With revTPSS, we obtain for the F interstitial in antiperovskite Sc₃InN in Pm-3m, #221 an interstitial fluorine binding energy of 3.04 eV, a relaxation volume of one F interstitial of 7.3 Å3 and a change in total magnetic moment of the cell on adding one F atom of 0.00 Bohr magnetons. With DFT-r2SCAN, we obtain for GaTi₆N₄ in Cmcm, #63 a γ (most stable face and termination, N-rich limit) of 1.95 J/m^2 and a work function Φ for the most stable facet and termination at the N-rich limit of 4.18 eV. Calculations on NiGa₁₅Bi₈P₈ in C2, #5 with r2SCAN+rVV10 yield a heat of formation of -0.2 eV/atom. Calculations on TaMoN in P4/nmm, #129 with RPA on RPBE's orbitals, for r2SCAN's lowest face yield a γ_RPA of 1.78 J/m^2. With DFT-r2SCAN, we obtain for a neutral Nb vacancy in NbPtGe in Pnma a ΔM_tot per vacancy of 0.00 Bohr magnetons. Calculations on a neutral missing Ag atom in KAg₃Te₂ in C2/m, #12 with r2SCAN+rVV10 yield a ΔM_tot per vacancy of 0.00 Bohr magnetons. Calculations on CsNa₆Au₂ in R-3m, #166 with r2SCAN+rVV10 yield an atomic volume of 33 Å^3/atom. With DFT-r2SCAN, we obtain for TiRe(310) in Pm-3m, #221 a vacuum work function of 3.8 eV. With DFT-r2SCAN, we obtain for V6CoGa in Pm-3 a bulk modulus B of 204 GPa. Experiment gives Cd (P63/mmc) a bulk modulus of 47.1 GPa. With DFT-r2SCAN, we obtain for hcp Cd in P6₃/mmc, #194 a bulk modulus B of 47 GPa. Calculations on SnMo5O8 in P21/c with r2SCAN+U yield a G-modulus of 53 GPa and an elastic modulus of 132 GPa. Calculations on Zr₂₇Ti₂₆GeC₅₄ in P-1, #2 with DFT-r2SCAN yield a mass per unit volume of 5.86 g/cm³, a formation energy ΔEcp relative to the most competing phases of 103 meV/atom, a cohesive energy of 7.26 eV/atom and a DOS at EF of 0.13 per eV per atom.